Computed values

Q: What does r²SCAN with HSE06 band edges give for the V3Pt–CdSe(0001) interface (remark: this method failed its lab check)?
A: The E_c − E_F at the interface is -0.27 eV and the E_F − E_v at the interface is 1.69 eV.

Task: estimate the r²SCAN+rVV10 with HSE06 band edges result for the V6Si5(010)/NaCl(100) contact (remark: this method failed a lab check: a barrier's change between two metals on one substrate).
Answer: E_c − E_F at the interface 2.11 eV and E_F − E_v at the interface 4.57 eV

Task: estimate the r²SCAN with HSE06 band edges result for VSi2 on Si(001), with segregated Mo (remark: this method failed its lab check).
Answer: E_c − E_F at the interface 0.71 eV and E_F − E_v at the interface 0.41 eV

Q: What does r²SCAN+rVV10 with HSE06 band edges give for the ScSe(100)/PbZrO3(001) contact (remark: this method failed a lab check: a barrier's change between two metals on one substrate)?
A: The E_c − E_F at the interface is -0.05 eV and the E_F − E_v at the interface is 3.58 eV.